Calculated properties

According to HSE, Ag2BiIF4 (space group P4/mmm) has a V/N of 17.7 Å^3/atom.

According to r²SCAN, the (112) surface plane of ThCu<sub>2</sub>Si<sub>2</sub> (thorium copper silicide) (space group I4/mmm, #139) has a work function φ of 4.32 eV.